orthorhombic NdNb2O6F [#74] by HSE06, on r2SCAN's cells (remark: 4f levels left out) => rate of change of the HSE06 band gap with pressure 19.9 meV per GPa, HSE06 band gap volume deformation potential -2.80 eV
monoclinic Rb3DyO3 [#12] by HSE06, on r2SCAN+rVV10's cells (remark: 4f levels left out) => rate of change of the HSE06 band gap with pressure 57.4 meV per GPa, dE_g/d(ln V) (HSE06) -1.72 eV
Li2O [Fm-3m] by HSE06, on r2SCAN+rVV10's cells => rate of change of the HSE06 band gap with pressure 28.0 meV per GPa, dE_g/d(ln V) (HSE06) -2.37 eV